unstrained W–20Mo–10Re by VASP (PBE) with the Peierls-Nabarro model → shear modulus 158 GPa, tetragonal shear modulus C′ 166 GPa, Peierls stress σP 3.19 GPa